formula; symmetry; theory; remark; net magnetization [μB per atom]
Sn₂SeS; P4/mmm; r2SCAN+rVV10; -; 0.00
KNa₃(SO₄)₂; P3̄m1; r2SCAN+rVV10; -; 0.00
KSn₂F₅; I4/mmm; r2SCAN+rVV10; -; 0.00
ThSiS; I4/mmm; r2SCAN; -; 0.00
Li₂MgF₄; C2/m; rev-vdW-DF2; -; 0.00
LiNiH; P4/mmm; r2SCAN; the magnetic order is undecided; 0.03
LiInI; Cmcm; r2SCAN+rVV10; -; 0.00
AgNO₃·H₂O; C2; r2SCAN; -; 0.00
ThBiAs; P4/nmm; r2SCAN+rVV10; -; 0.00
LiCu; Pm3̄m; r2SCAN; -; 0.00
Li₃MoO₄; Pc; r2SCAN+U; -; 0.12
PbInSe₂; R3̄m; r2SCAN; -; 0.00